First-principles data

Na2HgO2 [I4/mmm] (-4.5% biaxial strain in the (001) plane) was studied in PBE+D3, where its mean electron effective mass equals 0.51 m_e.

Within PBEsol, HfSiS4 [I41/amd] is found to have a mean electron effective mass of 0.33 m_e.

ordered Sc0.5Al0.5N [P3m1] was studied in PBEsol, where its mean electron effective mass equals 1.07 m_e.

Within GLLB-SC, BeHgS2 [P-4m2] is found to have a mean electron effective mass of 0.21 m_e.